When the (110) surface of Au2Al in Fm-3m (4.2 Å film) is calculated with r2SCAN (remark: doubtful), the vacuum work function is 4.7 eV.

We ran r2SCAN on Rh3CoNi12 in P4/mmm and found that its density of states N(E) averaged over approximately E_F ± 0.4 eV is 1.106 states/eV per atom, its spin polarization near the Fermi level is -67.47 % and its largest atomic spin magnetic moment is 2.059 Bohr magnetons.

When the neutral point defect Vac(C) (site 2 of 3) in monoclinic V6C5 in C2/m (33-site supercell) is calculated with r2SCAN, the mean outward relaxation of the nearest neighbours around the defect is 0.064 Å and the largest displacement magnitude among host-lattice atoms is 0.083 Å.

When the (100) surface plane of LaRh2B2N in I4/mmm (3.9 Å slab) is calculated with PBEsol, the specific surface energy is 2.0 J/m².

When Pb substituting for Ga (site 4 of 4) in Ga6AsSb5 in R3 (1 in 12) is calculated with vdW-DF2 (remark: doubtful: it includes the strain energy of another functional's geometry), the substitution energy is 1.0 eV.

We ran HSE06 on the (010) surface of Sr3InAlSi2 in Imm2 (7.2 Å film) (remark: doubtful) and found that its density of states N(E) averaged over approximately E_F ± 0.2 eV is 0.473 states/eV per atom.

We ran r2SCAN on CaAgAs in P-62m and found that its enthalpy of formation is -0.9 eV per atom.

We ran r2SCAN on CsSbF4 in C2 and found that its enthalpy of formation is -2.7 eV per atom.

When the (100) surface plane of BaCdBiF in P4/nmm (4.6 Å slab) is calculated with HSE06, the IP is 3.6 eV.

When the (110) surface plane of Cs2PtF6 in Fm-3m (12.7 Å slab) is calculated with PBEsol, the calculated minimum direct energy gap is 2.439 eV.

We ran PBEsol on a neutral O vacancy (2-fold site) in Sb3O4Cl in P2/c (32-atom cell) and found that its calculated largest gap near E_F is 1.761 eV and its calculated HOMO-LUMO energy gap ΔE_HL is 1.761 eV.

When Ti5Re3 in Pmm2 is calculated with BLYP, the density of states N(E) averaged over approximately E_F ± 0.4 eV is 1.225 states/eV per atom.